First-principles data

Formula	Space group	Functional	Theoretical band gap [eV]
trigonal Y2Ge2Te5	P-3m1, No. 164	HSE06	1.33